Simulation summary

## gaseous AsH2(OSiMe3), name: (trimethylsiloxy)arsine
G0W0@ωB97X-D3(BJ)//ωB97X-D3(BJ) results
remark: not checked against measurements
binding energy of occupied level 12, counted from the highest, with levels of like energy grouped: 20.3 eV
binding energy of occupied level 13, counted from the highest, with levels of like energy grouped: 22.1 eV
binding energy of occupied level 14, counted from the highest, with levels of like energy grouped: 23.0 eV
binding energy of occupied level 15, counted from the highest, with levels of like energy grouped: 30.0 eV

## c-Si, Al substitutional neighboring an Al substitutional, net spin 0 μB at charge 0 and 1 μB at charge -1
DD-r²SCAN results
remark: such barriers missed their lab check, and real ones can be far lower
Marcus-theory energy barrier to electron capture, initial charge 0: 0.37 eV
Marcus activation energy for hole capture by the defect in charge state -1: 0.05 eV